First-principles data

crystal  space group  system  functional  remark  result
Cu2AlGaSeTe3  Cm  -  PBEsol  -  formation enthalpy -0.3 eV per atom
NiPt2Fe  -  (100)-oriented film, about 9 Å thick, with Co for the outermost Fe  r²SCAN  -  WF 5.0 eV
6H hexagonal perovskite Ta2SrBa3O9  -  neutral strontium on the tantalum site, 30-atom cell  r²SCAN  doubtful  maximum local spin moment 0.817 μB
W7Mo5  Cmmm  -  r2SCAN+D3(BJ)  -  DOS near E_F (about ±0.4 eV) 0.510 states/eV per atom
vacancy-ordered double perovskite Cs2TeBr6  -  (111) slab, 18.8 Å film  OFR2  -  CBM depth below vacuum 3.6 eV
tetragonal Co2CaSiGe  I4mm, no. 107  -  r²SCAN  -  formation enthalpy -0.5 eV per atom
tetragonal Pd2CrV5  P-4m2, no. 115  -  r²SCAN  doubtful  magnetic moment per atom 0.0 Bohr magnetons per atom
InAl3P2As2  R3m  (11-20) surface, 8.0 Å film  PBEsol  -  CBM depth below vacuum 4.3 eV